Calculated properties

Calculations on a surface Ru atom (bonded to 9 Ru, and to C of the adsorbate; 1.2 Å below the adsorbate-free surface's top heavy atom) beside intact adsorbed CF3 on 0.25 ML O(hcp)/Ru(0001)-(2×2) (coverage 0.99 per nm²) with r2SCAN on r2SCAN+rVV10 geometries yield a Bader charge of Ru (ground state) of 0.11 e and a Bader charge of Ru (with the core hole, counting its charge) of -0.22 e.